DFT results

Formula & Space group & System & Method & avg. E$_{bind}$ per interstitial H atom [eV] & Volumetric swelling on hydrogen uptake [%] & Hydrogen uptake in atoms per formula unit \\
\hline
CaRe$_{4}$B$_{4}$ & P4$_{2}$/n, No. 86 & element: H & r²SCAN & -0.01 & 2.6 & 2 \\